Q: What does MACE-MPA-0 (machine-learned potential) give for Ti3GeTe8 (P2)?
A: The G$_{VRH}$ is 20.07 GPa, the Hill-averaged Young's modulus is 52.49 GPa, the highest zone-center phonon frequency of the computed cell is 194.5 cm⁻¹, the isotropic Poisson ratio (VRH) is 0.308, the polycrystalline P-wave velocity is 3.431 km/s and the polycrystalline transverse sound velocity is 1.809 km/s.

Q: What does PET-OMAD-S (machine-learned potential) give for In$_{3}$Al$_{3}$As$_{2}$N$_{3}$Sb (No. 8)?
A: The G$_{VRH}$ is 34.76 GPa, the Hill-averaged Young's modulus is 92.04 GPa, the highest zone-center phonon frequency of the computed cell is 684.7 cm⁻¹, the isotropic Poisson ratio (VRH) is 0.324, the polycrystalline P-wave velocity is 4.987 km/s and the polycrystalline transverse sound velocity is 2.546 km/s.

Task: estimate the MACE-MPA-0 (machine-learned potential) result for CsBaN$_{3}$O$_{6}$ (No. 146).
Answer: G$_{VRH}$ 5.66 GPa, Hill-averaged Young's modulus 15.49 GPa, elastic stiffness constant C$_{11}$ 26.02 GPa, elastic stiffness constant C$_{12}$ 12.97 GPa, elastic stiffness constant C$_{13}$ 17.45 GPa and elastic stiffness constant C$_{33}$ 33.16 GPa

Q: What does DFT-PBEsol give for Ga$_{2}$BNP$_{2}$ (No. 8)?
A: The G$_{VRH}$ is 86.18 GPa, the Hill-averaged Young's modulus is 212.1 GPa, the isotropic Poisson ratio (VRH) is 0.231, the empirically estimated Vickers hardness is 13.01 GPa and the polycrystalline P-wave velocity is 7.426 km/s.

Q: What does MACE-MPA-0 (machine-learned potential) give for CsMgAuSeS (No. 12)?
A: The G$_{VRH}$ is 6.71 GPa, the Hill-averaged Young's modulus is 17.51 GPa, the highest zone-center phonon frequency of the computed cell is 323.9 cm⁻¹, the enthalpy of mixing ΔH$_{mix}$ from the Cmme end members CsMgAuS$_{2}$ and CsMgAuSe$_{2}$ is -1.712 meV atom⁻¹, the isotropic Poisson ratio (VRH) is 0.304 and the polycrystalline P-wave velocity is 2.175 km/s.

Task: estimate the DFT-PBEsol result for CsRb4Cl5 (Immm).
Answer: G$_{VRH}$ 7.92 GPa, Hill-averaged Young's modulus 20.40 GPa, highest zone-center phonon frequency of the computed cell 149.6 cm⁻¹, isotropic Poisson ratio (VRH) 0.287, polycrystalline P-wave velocity 2.982 km/s and polycrystalline transverse sound velocity 1.629 km/s

Q: What does GFN1-xTB (tight binding) give for B$_{4}$NP$_{2}$As (No. 25)?
A: The G$_{VRH}$ is 132.8 GPa, the Hill-averaged Young's modulus is 321.2 GPa, the isotropic Poisson ratio (VRH) is 0.209, the empirically estimated Vickers hardness is 20.06 GPa, the polycrystalline P-wave velocity is 9.795 km/s and the polycrystalline transverse sound velocity is 5.941 km/s.

Q: What does MACE-MPA-0 (machine-learned potential) give for LiFeZrSnO$_{6}$ (No. 146) (remark: not the ground state)?
A: The G$_{VRH}$ is 59.32 GPa, the Hill-averaged Young's modulus is 154.2 GPa, the elastic stiffness constant C$_{11}$ is 223.4 GPa, the elastic stiffness constant C$_{12}$ is 103.4 GPa, the elastic stiffness constant C$_{13}$ is 73.39 GPa and the elastic stiffness constant C$_{33}$ is 210.0 GPa.

Q: What does PET-OMAD-S (machine-learned potential) give for ordered Hf$_{0.25}$Zr$_{0.75}$Ga (No. 8)?
A: The G$_{VRH}$ is 60.18 GPa, the Hill-averaged Young's modulus is 152.8 GPa, the isotropic Poisson ratio (VRH) is 0.269, the polycrystalline P-wave velocity is 4.832 km/s, the polycrystalline transverse sound velocity is 2.716 km/s and the θ$_{D}$^el is 339.6 K.

Q: What does MACE-MPA-0 (machine-learned potential) give for HfZrV$_{2}$Ge$_{2}$ (No. 107)?
A: The G$_{VRH}$ is 70.84 GPa, the Hill-averaged Young's modulus is 182.3 GPa, the elastic stiffness constant C$_{11}$ is 181.5 GPa, the elastic stiffness constant C$_{12}$ is 125.0 GPa, the elastic stiffness constant C$_{13}$ is 102.6 GPa and the elastic stiffness constant C$_{33}$ is 271.5 GPa.

Task: estimate the DFT-PBEsol result for Pb$_{3}$ZnSe$_{2}$Te$_{2}$ (No. 38).
Answer: G$_{VRH}$ 18.03 GPa, Hill-averaged Young's modulus 46.99 GPa, isotropic Poisson ratio (VRH) 0.303, polycrystalline P-wave velocity 2.897 km/s and polycrystalline transverse sound velocity 1.539 km/s

Q: What does DFT-PBEsol give for CdMg$_{2}$S$_{2}$Se (No. 44)?
A: The G$_{VRH}$ is 16.84 GPa, the Hill-averaged Young's modulus is 45.85 GPa, the isotropic Poisson ratio (VRH) is 0.361, the polycrystalline P-wave velocity is 4.731 km/s and the polycrystalline transverse sound velocity is 2.207 km/s.